RbFeO6I (P312), at 5 GPa by BLYP => maximum spin magnetic moment on a single atom 1.631 Bohr magnetons
chalcopyrite CuGaSe2, +0.8% biaxial strain in the (110) plane by DFT-HSE06 => unit-cell parameter a 5.656 Å, c lattice constant 11.20 Å, volumetric mass density 5.399 g/cm3, mean NN distance 2.435 Å, smallest first-neighbour distance of gallium 2.432 Å, largest Ga–ligand distance in the first coordination shell 2.438 Å; vs experimental value: unstrained CuGaSe2 (chalcopyrite, I-42d): a = 5.618, c = 11.01 Å (298 K), density = 5.56 g/cm³
Ce1 Pt2 Zn3 (No. 191) by DFT-r2SCAN => D(E) averaged from about 0.4 eV below to about 0.4 eV above E_F 0.951 states/eV per atom, spin polarization ratio near the Fermi energy 51.50 %, maximum spin magnetic moment on a single atom 0.852 Bohr magnetons
C7H6FN3O4S2 (No. 1), +2.4% biaxial strain in the (001) plane by HSE06+D3 => cell volume per atom 11.4 Å³/atom